Calculations on AgCuAl2Se2Te2 [C2] with GGA-PBEsol yield an energy of formation of -0.42 eV per atom.

With r2SCAN meta-GGA, we obtain for ordered TiSi0.5Ge0.5 [P21/c, #14] (m/n superlattice, m = 2, n = 2) a density of states within about 0.4 eV of the Fermi level of 0.391 states/eV per atom.

With r2SCAN+rVV10, we obtain for a sheet of Mn2Ga2Se5 (two layers, turned 180°, Se over a deeper Se) a lattice constant a of 3.864 Å, a mean distance to the nearest neighbour of 2.471 Å, a height between the outermost atoms of 28.78 Å and a spacing of the two layers' centres of 16.01 Å.

With SevenNet-0 (machine-learned potential), we obtain for MgMnMo2O8 [P2, #3] (m/n superlattice, m = 1, n = 1) an elastic Debye temperature of 401.9 K.

Calculations on Fe2Ni5Pd5 [Pmma] (2 + 2 superlattice) with EAM (force field) yield a volume of 12.8 Å³ per atom.

Calculations on anti-CdI2-type OTi2 with r2SCAN meta-GGA yield a volume of 12.2 Å³ per atom.

Calculations on a 2D sheet of Bi2Po2S (2L, parallel orientation, Po eclipsing Po) with MS0 yield a calculated smallest direct gap of 0.651 eV.

Calculations on CCdHfZr [Amm2, #38] (m/n superlattice, m = 1, n = 1) with PET-OMat-S (machine-learned potential) yield a bulk modulus of 112 GPa.